harmonic transition-state theory on rev-vdW-DF2 predicts that the loss of one H atom from adsorbed Mo(CH2CHCHCH2) to the Mo(110) surface, leaving Mo(CH2CHCCH2)* and H* (remark: this method missed its lab check on barriers; a bond is so stretched that an adsorbate may be little more than its pieces) has a lg(k_rev/s⁻¹) at 300 °C, site-normalised, unit coverages of 4.0.